Relaxed structures from a DFT study of interstitial He at the C core of the basal 90° Shockley partial in SiC (P63mc)

They can include metastable forms and reference structures, such as a clean host or a free molecule. Learned potentials proposed many of the starting structures, and made any amorphous part.

The defect in the dipole's cell (C448HeSi448, charge -1, net moment 1 μB), relaxed in r2SCAN:
897
Lattice="19.5527 -20.1928 -1.5565 17.7566 20.1928 1.5522 0 0 12.3107" pbc="T T T"
C 8.883 -5.494 -0.058
Si 8.895 -2.375 -0.13
C 17.574 -17.965 -0.012
Si 19.366 -17.343 -0.005
C 19.451 -15.449 -0.008
Si 15.937 -14.793 -0.01
Si 21.242 -14.826 -0.008
C 15.968 -12.903 -0.012
C 21.281 -12.922 -0.011
Si 14.204 -12.271 -0.013
Si 19.511 -12.288 -0.011
Si 24.852 -12.314 -0.017
C 14.202 -10.398 -0.015
C 19.519 -10.396 -0.013
C 24.864 -10.4 -0.013
Si 12.427 -9.782 -0.016
Si 17.741 -9.763 -0.013
Si 23.083 -9.758 -0.013
Si 28.432 -9.765 -0.015
C 12.409 -7.91 -0.021
C 17.72 -7.872 -0.014
C 23.075 -7.846 -0.012
C 28.44 -7.834 -0.009
Si 8.882 -7.341 -0.034
Si 14.168 -7.274 -0.016
Si 19.488 -7.24 -0.013
Si 24.857 -7.201 -0.01
Si 30.232 -7.209 -0.017
C 14.128 -5.401 -0.016
C 19.437 -5.351 -0.013
C 24.829 -5.288 -0.006
C 30.258 -5.291 -0.021
Si 5.403 -4.814 -0.013
Si 10.633 -4.845 -0.031
Si 15.871 -4.743 -0.015
Si 21.202 -4.707 -0.014
Si 32.078 -4.691 -0.011
Si 26.618 -4.621 0.029
C 10.62 -3.001 -0.035
C 5.477 -2.931 -0.004
C 15.774 -2.854 -0.011
C 21.091 -2.812 -0.017
C 32.158 -2.785 -0.015
Si 3.779 -2.24 0.021
Si 13.981 -2.242 -0.017
Si 19.27 -2.198 -0.013
Si 24.643 -2.117 0.008
Si 30.372 -2.109 -0.029
C 13.797 -0.357 0.017
C 19.068 -0.313 -0.01
C 36.001 -0.305 -0.003
C 26.564 -2.686 0.089
C 4.029 -0.35 0.084
Si 5.917 0.228 0.137
Si 27.17 0.537 0.369
Si 9.333 0.207 1.275
C 8.044 -3.062 1.409
Si 25.082 0.535 1.398
C 20.224 -17.981 1.538
Si 22.035 -17.365 1.543
C 22.116 -15.467 1.534
C 16.803 -15.431 1.528
Si 23.918 -14.855 1.528
Si 18.582 -14.808 1.529
C 13.325 -12.88 1.527
C 18.621 -12.912 1.527
C 23.951 -12.941 1.525
Si 16.855 -12.279 1.526
Si 22.177 -12.297 1.527
C 11.548 -10.407 1.524
C 16.858 -10.396 1.525
C 22.189 -10.396 1.527
C 27.538 -10.41 1.524
Si 9.772 -9.802 1.523
Si 15.082 -9.771 1.524
Si 20.407 -9.762 1.526
Si 25.759 -9.758 1.525
C 9.762 -7.939 1.512
C 15.061 -7.89 1.521
C 20.391 -7.863 1.526
C 25.761 -7.834 1.528
Si 11.524 -7.309 1.519
Si 16.822 -7.253 1.524
Si 22.166 -7.227 1.527
Si 27.547 -7.191 1.534
C 6.244 -5.467 1.524
C 11.499 -5.447 1.517
C 16.772 -5.369 1.524
C 22.12 -5.332 1.527
C 27.555 -5.27 1.545
Si 8.018 -4.889 1.475
Si 13.233 -4.773 1.518
Si 18.525 -4.725 1.525
Si 23.892 -4.678 1.53
Si 29.382 -4.658 1.532
C 13.154 -2.886 1.524
C 18.415 -2.832 1.525
C 23.779 -2.783 1.532
C 29.452 -2.76 1.533
Si 6.361 -2.366 1.548
Si 11.372 -2.287 1.506
Si 16.609 -2.213 1.529
Si 21.942 -2.176 1.527
Si 33.112 -2.174 1.528
C 16.405 -0.329 1.547
C 21.701 -0.293 1.524
C 33.353 -0.281 1.502
Si 19.902 0.328 1.531
Si 35.155 0.336 1.527
Si 29.924 0.395 1.524
C 8.959 2.108 1.451
C 14.39 2.18 1.541
C 19.732 2.221 1.534
C 24.913 2.387 1.547
Si 10.75 2.751 1.515
Si 16.157 2.82 1.537
Si 21.473 2.865 1.534
Si 31.856 2.895 1.544
C 5.246 4.693 1.543
C 10.689 4.66 1.53
C 16.072 4.713 1.537
C 21.4 4.749 1.541
C 31.919 4.781 1.543
Si 7.056 5.304 1.517
Si 12.47 5.311 1.534
Si 17.84 5.354 1.538
Si 23.149 5.404 1.548
Si 28.427 5.461 1.547
C 7.075 7.229 1.531
C 12.444 7.225 1.538
C 17.8 7.25 1.541
C 23.12 7.283 1.546
C 28.426 7.324 1.542
Si 10.654 7.849 1.537
Si 16.013 7.868 1.54
Si 21.343 7.887 1.543
Si 26.651 7.919 1.547
C 10.657 9.77 1.542
C 16.006 9.764 1.543
C 21.328 9.764 1.542
C 26.643 9.778 1.538
Si 14.228 10.4 1.543
Si 19.557 10.395 1.543
Si 24.867 10.386 1.54
C 14.249 12.307 1.547
C 19.568 12.285 1.546
C 24.864 12.252 1.537
Si 16.037 12.928 1.548
Si 21.344 12.898 1.545
C 21.382 14.778 1.548
C 2.876 -2.875 1.55
Si 27.66 -2.094 1.606
C 11.133 -0.407 1.56
C 1.329 -0.319 1.558
Si 3.138 0.299 1.578
Si 14.574 0.284 1.562
C 3.344 2.192 1.56
C 30.081 2.289 1.558
Si 5.178 2.788 1.556
Si 26.664 2.992 1.599
C 26.667 4.847 1.572
C 16.09 14.822 1.551
Si 17.886 15.448 1.553
C 17.995 17.344 1.56
Si 16.249 17.993 1.555
C 28.155 -0.24 1.736
C 6.722 -0.533 1.793
C 8.25 -0.534 2.555
Si 8.792 -2.362 2.928
C 8.875 -5.489 3.031
Si 10.611 -4.823 3.044
C 10.565 -2.933 3.048
Si 24.686 -2.121 3.04
C 24.418 -0.238 2.995
C 30.815 -0.25 3.015
Si 22.562 0.36 3.041
Si 7.941 2.719 2.991
C 7.951 4.644 3.038
C 17.568 -17.964 3.068
Si 19.361 -17.341 3.072
C 19.448 -15.448 3.069
Si 15.948 -14.78 3.068
Si 21.238 -14.823 3.07
C 15.975 -12.895 3.067
C 21.279 -12.921 3.066
Si 14.207 -12.273 3.067
Si 19.509 -12.288 3.067
Si 24.854 -12.315 3.061
C 14.204 -10.401 3.064
C 19.518 -10.396 3.065
C 24.865 -10.401 3.064
Si 12.429 -9.787 3.061
Si 17.739 -9.765 3.064
Si 23.083 -9.758 3.065
Si 28.431 -9.764 3.065
C 12.414 -7.919 3.054
C 17.718 -7.873 3.063
C 23.075 -7.847 3.065
C 28.44 -7.833 3.074
Si 8.881 -7.341 3.05
Si 14.169 -7.276 3.057
Si 19.487 -7.241 3.064
Si 24.858 -7.202 3.067
Si 30.232 -7.209 3.076
C 14.129 -5.401 3.054
C 19.435 -5.352 3.064
C 24.832 -5.291 3.066
C 30.259 -5.291 3.084
Si 5.401 -4.822 3.073
Si 15.87 -4.742 3.061
Si 21.199 -4.709 3.065
Si 32.084 -4.699 3.075
Si 26.621 -4.623 3.074
C 5.478 -2.947 3.091
C 15.769 -2.85 3.065
C 21.084 -2.817 3.064
C 32.177 -2.804 3.08
C 26.573 -2.69 3.076
Si 3.773 -2.25 3.091
Si 13.972 -2.243 3.067
Si 19.266 -2.199 3.064
Si 30.409 -2.113 3.07
C 3.955 -0.352 3.122
C 13.704 -0.362 3.119
C 19.058 -0.315 3.063
C 35.99 -0.303 3.078
Si 0.493 0.32 3.099
Si 17.257 0.312 3.071
Si 32.558 0.361 3.053
C 6.061 2.128 3.082
C 11.666 2.122 3.082
C 17.08 2.206 3.071
C 22.36 2.246 3.075
C 32.707 2.255 3.077
C 27.527 2.378 3.146
Si 13.456 2.779 3.079
Si 18.831 2.843 3.071
Si 24.074 2.93 3.097
Si 34.481 2.872 3.078
Si 29.276 3 3.092
C 13.38 4.681 3.075
C 18.746 4.731 3.076
C 24.034 4.801 3.098
C 29.3 4.852 3.082
Si 9.759 5.275 3.065
Si 15.159 5.333 3.077
Si 20.504 5.374 3.079
Si 25.785 5.446 3.105
Si 31.069 5.439 3.081
C 9.757 7.207 3.075
C 15.123 7.238 3.079
C 20.465 7.262 3.081
C 25.771 7.312 3.09
Si 7.977 7.859 3.072
Si 13.333 7.857 3.079
Si 18.684 7.877 3.08
Si 23.995 7.905 3.085
Si 29.31 7.923 3.081
C 13.331 9.766 3.082
C 18.671 9.764 3.082
C 23.983 9.77 3.08
Si 11.552 10.416 3.081
Si 16.897 10.398 3.082
Si 22.209 10.389 3.081
C 11.566 12.341 3.085
C 16.915 12.296 3.085
C 22.211 12.266 3.083
Si 13.364 12.949 3.085
Si 18.696 12.916 3.086
Si 23.985 12.865 3.077
C 13.407 14.85 3.086
C 18.747 14.805 3.09
Si 20.533 15.425 3.09
Si 15.217 15.465 3.089
C 15.321 17.364 3.091
Si 18.902 17.977 3.101
Si 5.753 0.234 3.17
Si 11.817 0.219 3.152
Si 27.875 0.565 3.441
Si 8.315 0.206 4.331
C 8.046 -3.015 4.516
Si 29.967 0.541 4.472
C 8.79 2.078 4.522
C 20.221 -17.978 4.61
Si 22.03 -17.36 4.616
C 22.114 -15.464 4.608
C 16.801 -15.434 4.607
Si 23.917 -14.851 4.602
Si 18.581 -14.809 4.609
C 13.322 -12.888 4.606
C 18.62 -12.912 4.607
C 23.95 -12.939 4.6
Si 16.855 -12.279 4.606
Si 22.176 -12.297 4.604
C 11.55 -10.408 4.601
C 16.857 -10.396 4.604
C 22.189 -10.395 4.604
C 27.537 -10.412 4.601
Si 9.773 -9.806 4.6
Si 15.082 -9.77 4.602
Si 20.407 -9.761 4.604
Si 25.759 -9.757 4.604
C 9.765 -7.947 4.588
C 15.06 -7.887 4.599
C 20.392 -7.861 4.603
C 25.759 -7.832 4.607
Si 11.526 -7.317 4.587
Si 16.821 -7.253 4.601
Si 22.169 -7.224 4.604
Si 27.542 -7.182 4.613
C 6.251 -5.468 4.604
C 11.504 -5.455 4.577
C 16.771 -5.369 4.6
C 22.127 -5.327 4.603
C 27.533 -5.246 4.624
Si 8.016 -4.871 4.565
Si 13.244 -4.792 4.595
Si 18.525 -4.725 4.602
Si 23.904 -4.671 4.603
Si 29.337 -4.607 4.609
C 2.877 -2.869 4.629
C 13.179 -2.913 4.6
C 18.415 -2.833 4.603
C 23.813 -2.768 4.594
C 29.335 -2.632 4.605
Si 11.407 -2.361 4.614
Si 6.365 -2.303 4.625
Si 16.613 -2.215 4.603
Si 21.955 -2.174 4.595
Si 33.122 -2.175 4.61
C 1.345 -0.319 4.646
C 16.419 -0.329 4.606
C 21.706 -0.294 4.57
C 33.353 -0.283 4.608
Si 14.605 0.287 4.615
Si 19.906 0.328 4.589
Si 35.15 0.337 4.619
Si 25.123 0.386 4.596
C 3.359 2.187 4.642
C 14.408 2.182 4.609
C 19.73 2.221 4.607
C 24.961 2.285 4.629
C 30.139 2.391 4.621
Si 10.686 2.678 4.597
Si 5.199 2.778 4.639
Si 16.169 2.824 4.61
Si 21.468 2.865 4.61
Si 31.89 2.938 4.618
C 10.655 4.618 4.609
C 5.252 4.686 4.623
C 16.077 4.715 4.614
C 21.398 4.751 4.617
C 26.664 4.834 4.648
C 31.939 4.81 4.619
Si 7.062 5.291 4.597
Si 12.453 5.292 4.612
Si 17.844 5.356 4.615
Si 23.144 5.417 4.624
Si 28.427 5.45 4.63
C 7.078 7.221 4.609
C 12.436 7.215 4.616
C 17.802 7.252 4.618
C 23.117 7.291 4.623
C 28.426 7.317 4.622
Si 10.652 7.851 4.614
Si 16.015 7.869 4.618
Si 21.341 7.89 4.62
Si 26.652 7.917 4.625
C 10.656 9.771 4.619
C 16.007 9.765 4.62
C 21.326 9.765 4.62
C 26.643 9.775 4.616
Si 14.228 10.402 4.62
Si 19.556 10.395 4.621
Si 24.868 10.385 4.618
C 14.248 12.31 4.623
C 19.567 12.284 4.624
C 24.864 12.252 4.615
Si 16.037 12.929 4.624
Si 21.343 12.896 4.623
C 16.089 14.823 4.627
C 21.38 14.775 4.627
Si 17.886 15.449 4.63
C 17.993 17.347 4.637
Si 16.245 17.993 4.633
Si 27.381 -2.066 4.672
C 6.567 -0.407 4.721
Si 3.166 0.295 4.676
Si 26.67 2.974 4.674
C 11.021 -0.532 4.811
C 26.897 -0.234 4.797
C 9.476 -0.562 5.524
Si 8.969 -2.392 5.982
C 17.573 -17.965 6.144
Si 19.365 -17.343 6.15
C 19.451 -15.449 6.148
Si 15.937 -14.794 6.145
Si 21.241 -14.825 6.148
C 15.968 -12.903 6.144
C 21.281 -12.922 6.145
Si 14.205 -12.271 6.143
Si 19.51 -12.288 6.144
Si 24.852 -12.314 6.139
C 14.203 -10.399 6.14
C 19.519 -10.396 6.143
C 24.864 -10.401 6.142
Si 12.428 -9.785 6.14
Si 17.74 -9.764 6.142
Si 23.083 -9.758 6.143
Si 28.432 -9.765 6.141
C 12.41 -7.913 6.134
C 17.72 -7.872 6.14
C 23.075 -7.847 6.144
C 28.44 -7.834 6.147
Si 8.882 -7.351 6.124
Si 14.169 -7.277 6.139
Si 19.489 -7.241 6.141
Si 24.857 -7.201 6.146
Si 30.232 -7.209 6.139
C 8.887 -5.505 6.099
C 14.129 -5.403 6.138
C 19.438 -5.352 6.14
C 24.829 -5.288 6.149
C 30.257 -5.291 6.135
Si 10.643 -4.883 6.134
Si 5.402 -4.815 6.141
Si 15.874 -4.745 6.14
Si 21.202 -4.707 6.141
Si 32.077 -4.691 6.145
C 10.653 -3.055 6.139
C 5.475 -2.933 6.147
C 15.779 -2.856 6.143
C 21.093 -2.812 6.136
C 32.158 -2.785 6.14
Si 13.991 -2.25 6.144
Si 19.273 -2.198 6.138
Si 30.372 -2.109 6.127
C 19.078 -0.313 6.136
C 24.238 -0.263 6.099
C 30.637 -0.217 6.079
Si 17.268 0.312 6.141
Si 22.496 0.35 6.122
Si 32.491 0.371 6.126
C 11.702 2.122 6.128
C 17.083 2.206 6.148
C 22.351 2.245 6.146
Si 7.956 2.717 6.109
Si 13.476 2.793 6.141
Si 18.834 2.842 6.149
C 7.957 4.643 6.134
C 13.388 4.689 6.15
Si 9.761 5.278 6.146
Si 7.977 7.858 6.15
Si 26.618 -4.621 6.185
C 26.565 -2.686 6.244
Si 3.778 -2.241 6.174
Si 24.644 -2.117 6.163
C 13.805 -0.363 6.155
C 4.032 -0.348 6.236
C 35.998 -0.305 6.151
Si 12.002 0.225 6.193
Si 0.484 0.322 6.17
C 6.092 2.139 6.197
C 32.694 2.257 6.156
C 27.516 2.354 6.225
Si 24.068 2.934 6.151
Si 29.268 2.948 6.175
Si 34.477 2.868 6.16
C 18.748 4.73 6.154
C 24.031 4.803 6.156
C 29.293 4.821 6.168
Si 15.164 5.338 6.151
Si 20.505 5.373 6.157
Si 25.784 5.444 6.179
Si 31.063 5.427 6.16
C 9.758 7.209 6.152
C 15.126 7.241 6.156
C 20.466 7.262 6.159
C 25.771 7.31 6.166
Si 13.335 7.857 6.154
Si 18.685 7.878 6.158
Si 23.995 7.904 6.162
Si 29.31 7.924 6.158
C 13.333 9.764 6.157
C 18.672 9.764 6.16
C 23.983 9.769 6.158
Si 11.554 10.411 6.159
Si 16.897 10.398 6.16
Si 22.21 10.389 6.159
C 11.572 12.33 6.163
C 16.915 12.297 6.163
C 22.213 12.267 6.16
Si 13.366 12.946 6.164
Si 18.696 12.917 6.163
Si 23.988 12.864 6.156
C 13.413 14.846 6.168
C 18.746 14.807 6.167
Si 20.532 15.428 6.168
Si 15.22 15.464 6.168
C 15.326 17.362 6.171
Si 18.902 17.978 6.18
Si 5.914 0.239 6.303
Si 27.171 0.537 6.524
Si 9.409 0.182 7.359
C 8.062 -3.028 7.529
Si 8.026 -4.874 7.619
Si 25.082 0.535 7.555
C 8.977 2.088 7.579
C 20.224 -17.981 7.692
Si 22.035 -17.366 7.698
C 22.116 -15.468 7.689
C 16.803 -15.432 7.684
Si 23.919 -14.856 7.684
Si 18.582 -14.808 7.685
C 13.325 -12.88 7.682
C 18.621 -12.912 7.683
C 23.951 -12.942 7.68
Si 16.855 -12.279 7.682
Si 22.177 -12.298 7.683
C 11.548 -10.408 7.681
C 16.858 -10.397 7.68
C 22.189 -10.396 7.682
C 27.539 -10.412 7.679
Si 9.772 -9.803 7.68
Si 15.082 -9.772 7.68
Si 20.407 -9.762 7.682
Si 25.759 -9.758 7.681
C 9.763 -7.941 7.669
C 15.062 -7.891 7.676
C 20.39 -7.863 7.681
C 25.761 -7.835 7.684
Si 11.528 -7.318 7.68
Si 16.823 -7.254 7.679
Si 22.166 -7.227 7.682
Si 27.547 -7.191 7.69
C 6.251 -5.459 7.676
C 11.508 -5.46 7.682
C 16.775 -5.371 7.678
C 22.12 -5.332 7.682
C 27.555 -5.27 7.701
Si 13.241 -4.781 7.678
Si 18.529 -4.726 7.679
Si 23.892 -4.678 7.686
Si 29.382 -4.658 7.688
C 2.871 -2.876 7.701
C 13.174 -2.895 7.684
C 18.424 -2.834 7.678
C 23.779 -2.783 7.687
C 29.452 -2.761 7.688
Si 6.361 -2.363 7.69
Si 11.4 -2.303 7.673
Si 16.623 -2.216 7.681
Si 21.942 -2.176 7.682
Si 33.111 -2.174 7.684
C 11.195 -0.418 7.713
C 1.321 -0.319 7.707
C 16.44 -0.33 7.68
C 21.701 -0.294 7.678
C 33.353 -0.281 7.657
Si 3.125 0.301 7.724
Si 14.635 0.289 7.69
Si 19.903 0.327 7.685
Si 35.153 0.336 7.682
Si 29.924 0.395 7.68
C 3.341 2.194 7.71
C 14.407 2.184 7.684
C 19.732 2.22 7.689
C 30.081 2.288 7.713
C 24.913 2.386 7.703
Si 5.175 2.795 7.708
Si 10.775 2.754 7.666
Si 16.168 2.825 7.687
Si 21.473 2.865 7.689
Si 31.856 2.895 7.7
C 5.244 4.697 7.697
C 10.693 4.66 7.683
C 16.078 4.717 7.691
C 21.401 4.749 7.697
C 26.666 4.847 7.727
C 31.919 4.781 7.699
Si 7.057 5.3 7.672
Si 12.475 5.315 7.691
Si 17.844 5.357 7.693
Si 23.15 5.404 7.704
Si 28.427 5.46 7.703
C 7.076 7.226 7.686
C 12.445 7.227 7.694
C 17.802 7.252 7.696
C 23.12 7.282 7.702
C 28.427 7.324 7.697
Si 10.654 7.849 7.693
Si 16.015 7.87 7.696
Si 21.343 7.887 7.698
Si 26.651 7.918 7.703
C 10.657 9.77 7.697
C 16.007 9.765 7.698
C 21.328 9.764 7.698
C 26.643 9.777 7.694
Si 14.228 10.4 7.699
Si 19.557 10.395 7.699
Si 24.867 10.384 7.696
C 24.864 12.249 7.693
C 14.248 12.307 7.702
C 19.568 12.285 7.701
Si 16.037 12.928 7.703
Si 21.344 12.897 7.7
C 16.089 14.822 7.706
C 21.381 14.777 7.703
Si 17.885 15.448 7.708
C 17.992 17.344 7.714
Si 16.247 17.993 7.71
Si 27.66 -2.094 7.761
Si 26.664 2.992 7.755
C 6.726 -0.532 7.922
C 28.154 -0.24 7.892
C 8.243 -0.527 8.646
Si 8.799 -2.346 9.078
Si 7.938 2.698 9.149
C 17.569 -17.965 9.223
Si 19.362 -17.342 9.228
C 19.449 -15.449 9.225
Si 15.948 -14.78 9.223
Si 21.239 -14.825 9.226
C 15.975 -12.896 9.222
C 21.28 -12.922 9.222
Si 14.207 -12.273 9.223
Si 19.509 -12.288 9.222
Si 24.855 -12.317 9.216
C 14.205 -10.401 9.22
C 19.518 -10.396 9.221
C 24.865 -10.402 9.22
Si 12.43 -9.788 9.219
Si 17.74 -9.765 9.22
Si 23.083 -9.759 9.221
Si 28.432 -9.765 9.22
C 12.416 -7.921 9.215
C 17.719 -7.874 9.219
C 23.075 -7.847 9.221
C 28.44 -7.834 9.229
Si 8.881 -7.333 9.204
Si 14.172 -7.278 9.214
Si 19.488 -7.242 9.22
Si 24.857 -7.202 9.222
Si 30.232 -7.209 9.231
C 8.875 -5.477 9.18
C 14.135 -5.405 9.211
C 19.436 -5.353 9.22
C 24.832 -5.292 9.222
C 30.259 -5.291 9.239
Si 5.401 -4.82 9.225
Si 10.614 -4.815 9.202
Si 15.877 -4.745 9.217
Si 21.2 -4.709 9.22
Si 32.084 -4.699 9.231
Si 26.621 -4.623 9.229
C 5.474 -2.948 9.231
C 10.566 -2.93 9.195
C 15.788 -2.856 9.218
C 21.085 -2.817 9.219
C 32.178 -2.804 9.235
C 26.572 -2.69 9.232
Si 3.768 -2.25 9.238
Si 14 -2.246 9.224
Si 19.268 -2.2 9.221
Si 24.684 -2.121 9.196
Si 30.409 -2.113 9.226
C 13.824 -0.36 9.222
C 19.06 -0.316 9.218
C 35.989 -0.303 9.233
C 24.416 -0.238 9.152
C 30.816 -0.25 9.17
Si 17.262 0.31 9.226
Si 22.559 0.359 9.198
Si 32.559 0.361 9.209
C 6.054 2.127 9.227
C 11.719 2.138 9.221
C 17.08 2.205 9.227
C 22.359 2.246 9.231
C 32.707 2.255 9.233
Si 13.479 2.796 9.23
Si 18.831 2.843 9.227
Si 34.482 2.871 9.234
Si 29.276 3 9.248
C 7.954 4.632 9.189
C 13.393 4.694 9.229
C 18.747 4.731 9.231
C 29.3 4.852 9.237
Si 9.761 5.269 9.22
Si 15.166 5.34 9.232
Si 20.504 5.374 9.234
Si 31.069 5.439 9.237
C 9.758 7.204 9.23
C 15.127 7.243 9.235
C 20.465 7.262 9.236
C 25.771 7.312 9.246
Si 7.978 7.857 9.227
Si 13.335 7.858 9.235
Si 18.685 7.878 9.235
Si 23.995 7.905 9.241
Si 29.31 7.923 9.237
C 13.332 9.766 9.238
C 18.672 9.764 9.237
C 23.983 9.77 9.236
Si 11.552 10.416 9.237
Si 16.898 10.398 9.238
Si 22.21 10.39 9.237
C 11.566 12.341 9.241
C 16.915 12.296 9.241
C 22.214 12.269 9.238
Si 13.364 12.949 9.24
Si 18.696 12.916 9.241
Si 23.988 12.869 9.232
C 13.407 14.849 9.242
C 18.745 14.805 9.245
Si 20.531 15.425 9.244
Si 15.217 15.465 9.245
C 15.32 17.364 9.247
C 3.932 -0.353 9.258
Si 5.722 0.237 9.291
Si 12 0.219 9.261
Si 0.492 0.319 9.253
He 9.947 0.808 9.342
C 27.527 2.378 9.302
Si 24.073 2.93 9.253
C 24.033 4.801 9.254
Si 25.784 5.446 9.261
Si 18.898 17.977 9.253
Si 27.875 0.565 9.597
Si 8.248 0.187 10.545
Si 29.967 0.541 10.628
C 9.764 -7.94 10.741
Si 11.525 -7.307 10.744
C 11.503 -5.444 10.735
Si 8.013 -4.857 10.715
Si 13.247 -4.784 10.749
C 8.034 -3.002 10.662
C 13.184 -2.919 10.748
C 23.812 -2.768 10.75
Si 11.41 -2.298 10.748
C 21.701 -0.294 10.729
Si 19.9 0.327 10.749
C 8.771 2.077 10.699
C 20.224 -17.98 10.767
Si 22.033 -17.363 10.772
C 22.116 -15.466 10.763
C 16.801 -15.434 10.763
Si 23.919 -14.855 10.758
Si 18.581 -14.809 10.764
C 13.322 -12.887 10.761
C 18.62 -12.913 10.762
C 23.951 -12.941 10.756
Si 16.855 -12.279 10.762
Si 22.177 -12.298 10.76
C 11.549 -10.407 10.758
C 16.858 -10.396 10.76
C 22.189 -10.396 10.76
C 27.537 -10.413 10.756
Si 9.772 -9.802 10.754
Si 15.082 -9.77 10.758
Si 20.408 -9.762 10.759
Si 25.759 -9.758 10.759
C 15.061 -7.888 10.756
C 20.392 -7.861 10.759
C 25.759 -7.833 10.762
Si 16.822 -7.253 10.758
Si 22.169 -7.224 10.76
Si 27.542 -7.182 10.768
C 6.249 -5.463 10.757
C 16.773 -5.371 10.758
C 22.126 -5.327 10.759
C 27.533 -5.246 10.78
Si 18.526 -4.726 10.759
Si 23.903 -4.671 10.759
Si 29.337 -4.607 10.764
C 2.879 -2.868 10.783
C 18.418 -2.834 10.76
C 29.335 -2.632 10.76
Si 6.348 -2.3 10.766
Si 16.616 -2.216 10.762
Si 21.953 -2.174 10.752
Si 33.123 -2.175 10.766
Si 27.38 -2.066 10.827
C 11.33 -0.495 10.784
C 6.482 -0.409 10.823
C 1.344 -0.319 10.801
C 16.429 -0.331 10.769
C 33.354 -0.283 10.764
Si 3.167 0.292 10.828
Si 14.616 0.284 10.779
Si 35.152 0.336 10.775
Si 25.122 0.386 10.751
C 3.359 2.184 10.796
C 14.41 2.182 10.769
C 19.726 2.22 10.765
C 24.961 2.284 10.784
C 30.14 2.391 10.776
Si 10.701 2.67 10.756
Si 5.199 2.771 10.793
Si 16.168 2.823 10.768
Si 21.466 2.865 10.767
Si 31.89 2.938 10.773
Si 26.67 2.974 10.829
C 10.659 4.615 10.762
C 5.253 4.682 10.778
C 16.079 4.715 10.77
C 21.397 4.751 10.773
C 26.664 4.834 10.803
C 31.939 4.81 10.774
Si 7.065 5.285 10.751
Si 12.457 5.291 10.766
Si 17.844 5.356 10.771
Si 23.143 5.417 10.78
Si 28.426 5.45 10.786
C 7.079 7.217 10.762
C 12.437 7.215 10.771
C 17.802 7.252 10.774
C 23.116 7.291 10.779
C 28.426 7.318 10.778
Si 10.652 7.849 10.769
Si 16.016 7.87 10.774
Si 21.341 7.89 10.776
Si 26.652 7.917 10.781
C 10.657 9.77 10.774
C 16.007 9.765 10.776
C 21.327 9.766 10.776
C 26.643 9.776 10.772
Si 14.229 10.402 10.776
Si 19.556 10.396 10.777
Si 24.868 10.387 10.774
C 14.248 12.31 10.779
C 19.567 12.284 10.779
C 24.865 12.255 10.77
Si 16.037 12.929 10.78
Si 21.343 12.896 10.778
C 16.089 14.823 10.783
C 21.379 14.775 10.78
Si 17.886 15.449 10.785
C 17.993 17.347 10.792
Si 16.245 17.993 10.788
C 26.896 -0.234 10.952
C 8.992 -0.568 11.987
C 30.638 -0.217 12.234
C 24.237 -0.263 12.254
Si 11.957 0.223 12.31
Si 0.49 0.321 12.328
Si 17.252 0.31 12.312
Si 22.494 0.35 12.278
Si 32.492 0.371 12.281
C 11.691 2.127 12.297
C 17.077 2.204 12.31
C 22.35 2.245 12.301
C 32.695 2.257 12.311
Si 7.947 2.716 12.272
Si 13.465 2.786 12.3
Si 18.83 2.84 12.307
Si 24.068 2.934 12.306
Si 29.268 2.949 12.33
Si 34.478 2.868 12.315
C 7.955 4.645 12.293
C 13.386 4.686 12.306
C 18.746 4.729 12.31
C 24.031 4.803 12.312
C 29.293 4.821 12.323
Si 9.76 5.274 12.299
Si 15.162 5.336 12.307
Si 20.504 5.372 12.313
Si 25.784 5.444 12.335
Si 31.063 5.428 12.315
C 9.758 7.207 12.307
C 15.126 7.239 12.31
C 20.465 7.261 12.314
C 25.77 7.311 12.322
Si 7.977 7.857 12.304
Si 13.334 7.856 12.309
Si 18.684 7.877 12.314
Si 23.995 7.905 12.318
Si 29.31 7.925 12.314
C 13.333 9.763 12.313
C 18.671 9.764 12.315
C 23.983 9.77 12.313
Si 11.554 10.41 12.314
Si 16.897 10.398 12.316
Si 22.21 10.39 12.315
C 11.572 12.33 12.318
C 16.915 12.297 12.318
C 22.214 12.268 12.316
Si 13.366 12.946 12.32
Si 18.696 12.917 12.319
Si 23.989 12.868 12.311
C 13.413 14.846 12.324
C 18.747 14.807 12.322
Si 20.533 15.428 12.323
Si 15.22 15.464 12.323
C 15.327 17.362 12.327
Si 18.904 17.978 12.335
C 6.09 2.131 12.354
C 27.516 2.354 12.38
